Ga on a lattice site neighboring Ni at an interstitial site (Ga_Si–Niᵢ) in Si-I (lowest-energy structure taken separately for each charge) was studied in HSE06, where its formation energy relative to the unstrained crystal at -1.5% hydrostatic volume strain, charge -1, Fermi energy at the valence band edge equals 63 meV, its formation energy relative to the unstrained crystal at +1.5% hydrostatic volume strain, charge -1, Fermi energy at the valence band edge equals -64 meV, its ΔEf at -2% biaxial strain in the (001) plane, lowest-energy defect orientation, q = -1, EF = E_VBM equals 2 meV, its ΔEf at +2% biaxial strain in the (001) plane, lowest-energy defect orientation, q = -1, EF = E_VBM equals -280 meV, its ΔE_form (-1% strain, uniaxial stress ∥ [110], q = -1, EF at VBM, most stable orientation) equals -53 meV and its ΔE_form (+1% strain, uniaxial stress ∥ [110], q = -1, EF at VBM, most stable orientation) equals -71 meV. Sn at an interstitial site (Snᵢ) in IrO₂ (space group P4₂/mnm, No. 136) was studied in PBEsol on r²SCAN geometries (remark: not checked against measurements; it pushes an atom of Ir off its site), where its solution energy of Sn relative to bulk Sn equals 4.66 eV. The reaction Si-O + HCl → Si-Cl + H-O of one molecule with one Si-O bond in amorphous SiOₓ with x = 1.75 (modelled as Si40O70) (at one 1.62 Å bond picked as typical, with the attacked Si bonded to 4 O, and the leaving O to 2 Si at an angle of 127° to the bond) was studied in r²SCAN+rVV10 (remark: this method missed its lab check on reaction energies; the glass is a bond-switching model), where its free energy change of the reaction at 25 °C with every gaseous species at 1 bar equals 1.71 eV, its free energy change of the reaction at 400 °C with every gaseous species at 1 bar equals 2.28 eV and its free energy change of the reaction at 900 °C with every gaseous species at 1 bar equals 3.00 eV. Within DD-r²SCAN, As substituting for N neighboring Li substituting for Ga (AsN–LiGa) in wurtzite GaN (lowest-energy structure taken separately for each charge) (remark: not checked against measurements) is found to have a relaxation volume in charge state -2 with the Fermi level at the valence band maximum of 16.0 Å3, a trace of the relaxation volume tensor for q = -2, EF at the CBM of 3.9 Å3, a strain derivative of the defect formation energy, dE_f/dε, for biaxial tension in the (001) plane, q = -2, EF at the VBM of -287 meV/% and a rate of change of formation energy with axial tensile strain, stress applied along [100] only, charge -2, electron chemical potential at the valence band maximum of -97 meV/%. Within optB88-vdW//rev-vdW-DF2, the elementary step CHCHCCO* + * → CHCHC* + CO* on Ir(100) (remark: not checked against measurements) is found to have a ΔE_rxn (species adsorbed separately) of -0.68 eV. Within HSE06, Si substituting for Hf neighboring interstitial O (Si_Hf–Oᵢ) in ordered Hf₀.₅Zr₀.₅O₂ (space group Pc, No. 7) (polar orthorhombic phase, Hf and Zr in alternate (001) planes, charge -1, spin 1/2, about C1 symmetry, nucleus: O with 1 Si at 1.76 Å, 1 Hf at 2.18 Å and 1 Zr at 2.37 Å, 2.49 Å from the atom with the most spin) (remark: this charge is never the stable one) is found to have a principal component of A(¹⁷O) with the smallest absolute value of -4.90 MHz, a ¹⁷O principal hyperfine coupling constant (middle by magnitude) of -4.92 MHz, a largest-magnitude principal value of the ¹⁷O hyperfine tensor of -23.6 MHz and a core-polarisation term of the isotropic ¹⁷O HFCC of 5.04 MHz. The reaction Ge-Se + NH3 → Ge-NH2 + H-Se of one molecule with one Ge-Se bond in vitreous GeSe (at one 2.43 Å bond picked for a low transition state, with the attacked Ge bonded to 2 Se and 2 Ge, and the leaving Se to 2 Ge at an angle of 94° to the bond, in the product) was studied in r²SCAN+rVV10 (remark: a learned potential made the glass; other bonds change too), where its Bader charge on the attacked Ge atom equals 0.68 e, its net atomic charge of the leaving Se from Bader analysis equals -0.18 e, its net Bader charge on the reacting molecule's N equals -1.35 e and its net atomic charge of the transferred H from Bader analysis equals -0.05 e. Within RPBE//rev-vdW-DF2, MoOCl₃ adsorbed on the Mo(110) surface precovered with 14.3 × 10^14 Al atoms/cm² (lateral cell area: 1.12 nm²) (remark: the same calculation in rev-vdW-DF2 missed its lab check on clean surfaces; it may split as it lands) is found to have an adsorption energy (negative values indicate binding) of -1.98 eV. the aqueous-phase reaction between H₂O₂ and GeF₂(OH)(OSiH₃) forming GeF₂(OH)(OOH) and SiH₃(OH) (1 M in pure H2O, no dissociation, no explicit solvent waters) was studied in ωB97M-V/C-PCM//B3LYP-D4 (remark: checked against only a few measurements), where its reaction Gibbs energy ΔrG at 25 °C equals 27.0 kJ mol⁻¹. Within ωB97M-V/C-PCM//B3LYP-D4, Si–N bond cleavage in the silicon nitride cluster model Si(NH₂)(OH)₂-NH₂ by HF with H₃PO₄ in aqueous solution (3 extra explicit H2O, [preassociated etchant] = 1 M, associative mechanism) (remark: this method missed its lab check) is found to have a Gibbs free energy of association of the separated reactants into the reactant complex at 25 °C of 0.3 kJ mol⁻¹, a first transition-state free energy referenced to the reactants at infinite separation (silicon–oxygen bond formation, 25 °C) of 5.6 kJ mol⁻¹, a relative Gibbs energy of intermediate 1 (adduct, 25 °C, separated reactants = 0) of -72.8 kJ mol⁻¹, a ΔG‡ of TS2 measured from the separated reactants at 25 °C (Si–F formation with 2 H transfers) of -18.9 kJ mol⁻¹, a Gibbs free energy of the second intermediate (adduct) relative to the separated reactants at 25 °C of -103.8 kJ mol⁻¹ and a relative Gibbs energy of TS3 (Si-O scission, 25 °C, separated reactants = 0) of -37.4 kJ mol⁻¹. Within r²SCAN on HSE06 geometries, Hf on Si's site next to a vacancy of N in beta-Si3N4 (space group P63/m) (charge -2, spin 1/2, on the N site with 3 Si at a mean 1.74 Å, about Cs symmetry, nucleus: Si with 4 N at 1.68 to 1.75 Å, 3.29 Å from the atom with the most spin) is found to have a net spin within the atom's Voronoi cell of 0.008 electrons. Within LAK with a full core hole on r²SCAN geometries, an O atom (neighbours In at 2.03 Å (which has 5 O), In at 2.15 Å (5 O), In at 2.28 Å (6 O)) in a-InGaZnO₄ cooled at a rate of 270 × 10¹² K/s (defect-free, melt-quenched sample 8, broadened by 1 eV, energy scale aligned to the experimental peak of ZnO) (remark: such values missed their lab check; a learned potential made the glass) is found to have an onset energy of the oxygen K-edge NEXAFS spectrum at the 0.25 Mb level of 530.92 eV, a center of gravity of the O K-edge absorption from 528 to 548 eV of 538.25 eV, an E_peak (O K-edge XAS, peak 1 of 4) of 532.9 eV, a photon energy of O K-edge absorption peak 2 of 4 of 537.7 eV, a position of the 3rd of 4 oxygen K-edge X-ray absorption peaks of 542.0 eV and an oxygen K-edge absorption peak energy (4th of 4 peaks) of 545.7 eV. B in place of Si at the coincident-lattice interface between the Si-terminated (111) face of NiSi₂ and the N-terminated (111) face of TiN (areal solute density 1/0.88 nm⁻², commensurate 7:12 surface cells, θ = 10.9°, ε(TiN) = -2.8%, -2.8%) was studied in RPBE (remark: the same calculation in r2SCAN missed its lab check; an idealized interface, with no sites tried inside the TiN; the conductor would break within itself first; the fracture surfaces are metastable), where its Rice-Wang change in cleavage work per impurity atom (negative when embrittling), impurity left on the NiSi₂ side of the cleaved interface equals 0.01 eV. the gas-phase ion-pair formation e⁻ + MoF5(hmds) → MoF4(hmds)⁺ + F⁻ + e⁻ (hmds: bis(trimethylsilyl)amido) was studied in r²SCAN-D4//ωB97X-D3(BJ) (remark: not checked against measurements), where its thermodynamic threshold (T = 0 K) equals 7.72 eV. Within PBE0-D3(BJ) on r²SCAN+rVV10 geometries, the reaction Si-O + H2 → Si-H + H-O of one molecule with one Si-O bond in vitreous Al₂SiO₅ (lowest among the bonds of this kind examined) (remark: barely checked against measurements; a learned potential made the glass; probably about 0.2 eV too low, to judge by coupled cluster on molecules; the search is unsure in glasses with a metal; the attacked bond doesn't fully break) is found to have a transition-state energy relative to the gas-phase molecule and pristine glass of 1.42 eV. A top Al atom (originally bonded to 3 O) carrying 1 acnac (the surface has 1 H on its O atoms; acnac = 4-iminopent-2-en-2-olate) on a-Al₂O₃ surface, no adsorbates (A = 1.11 nm² per surface cell) was studied in r²SCAN+rVV10 (remark: one patch of a glass that a learned potential made), where its outward shift of the Al atom equals -1.03 Å and its number of remaining Al–surface bonds equals 4. The reaction Ga* + 3 F* + 2 SiI4(g) → GaFI2(g) + 2 SiFI3(g) at the added Ga atom (originally bonded to 6 F) on GaF₃(01-12) with one added GaF₃ unit (A = 2.01 nm² per surface cell) was studied in HSE06-D3(BJ)//r²SCAN+rVV10 (remark: r2SCAN+rVV10 missed its lab check on which materials etch), where its overall reaction energy, normalized per atom removed equals 0.35 eV. The (0001) surface plane of Ga₂O₃ (space group R-3c, No. 167) (α-Al2O3 structure type, 17.9 Å slab optimized in a (1×1) cell, interlayer distance 0.60 Å at the cut, top and bottom terminated by Ga, for Ga lying 1.34 Å under the highest surface atom) was studied in r2SCAN, where its outward displacement from the ideal bulk position equals 0.20 Å, its in-plane displacement from the bulk position equals 0.00 Å, its net Bader charge equals 2.00 e and its shortest Ga-O interatomic distance equals 1.994 Å. A free-standing 2.48 nm thick (010) film of ZrSi2 (space group Cmcm) (16 atomic layers, both faces Si-terminated and cut 2.14 Å above the next Zr layer, 300 K, current along [100]) was studied in RPBE on rescaled r²SCAN geometries (remark: not checked against measurements), where its width-normalized ballistic conductance equals 12.9 G₀/nm, its Sharvin conductance per unit cross section GSh/A equals 0.402 ×10¹⁵ S/m², its ballistic conductance per unit area relative to bulk equals 1.18 and its CRTA conductivity divided by the bulk value at identical τ equals 0.981. Within rev-vdW-DF2//r²SCAN+rVV10, the etch step (*N)(*O)2SiF + HF(g) + HF(g) → (*N)(*O)SiF2 + *OH + HF(g) (HF breaking the Si-O back bond, with a second HF as the proton's relay) on amorphous Si₂N₂O surface with 1.7 NH₂/nm², 3.4 OH/nm² and 3.4 NH/nm² (bond cleavage at the Si initially bound to F (1.59 Å), O (1.62 Å), O (1.62 Å) and N (1.70 Å), the broken bond being 1.62 Å long, 1.18 nm² cell) (remark: not checked against measurements; one patch of a glass that a learned potential made; one site of one small amorphous model; the surface is metastable, as it has a lower form) is found to have a coadsorption energy E_coads of both reactant molecules (negative = bound) of -1.47 eV. polar orthorhombic (Pca21) Hf0.5Zr0.5O2 with Zn on 6.25% of the cation sites and W on 6.25% of the cation sites (stress-free, one quasi-random Hf14Zr14Zn2W2O64 cell) was studied in PBEsol (remark: not checked against measurements), where its mean electronic dielectric constant equals 5.49. Co on Zr's site in monoclinic ZrO2 (space group P21/c) (charge -1, spin 2, about C1 symmetry, nucleus: Co with 5 O at 1.89 to 2.30 Å, part of the defect and with the most spin) was studied in r²SCAN on HSE06 geometries, where its net spin within the atom's Voronoi cell equals 3.072 electrons. Within r2SCAN, a Ga atom (neighbours O at 1.82, 1.93 and 1.94 Å; H at 1.54 Å; nearest metal Zn at 3.09 Å; 1.54 Å from the defect) at an O vacancy holding one H (charge +1; as H on metal; the missing O was bonded to 2 Ga and 1 Zn; nearest metals Ga at 1.8 Å, Ga at 2.7 Å, Zn at 3.0 Å, Zn at 3.5 Å and Ga at 3.6 Å) in amorphous ternary oxide containing gallium and zinc in a mole ratio of 1 to 1 (remark: not checked against measurements; a learned potential made the glass; without the cell's charged background, about 0.2 eV higher per unit of positive charge; with the core hole its sign may differ) is found to have an initial-state ΔBE(Ga 1s) vs. the Ga mean in the defect-free film of 0.56 eV and a Ga 1s binding energy shift without final-state effects, relative to the same atom in the absence of the defect of 0.18 eV. the complexation of aqueous Pt(OH)₄(H₂O)₂ by C₂H₅NO₂ to form Pt(C₂H₄NO₂)(OH)₃(H₂O) plus 2 H₂O (ligand, in any protonation state: glycinate) was studied in r²SCAN-D4/SMD//B3LYP-D4 with 12 explicit outer waters (remark: not checked against measurements, and ωB97M-V/SMD's mean absolute error on binding constants is 2.5 log units), where its log10 equilibrium constant (25 °C) equals 10.0.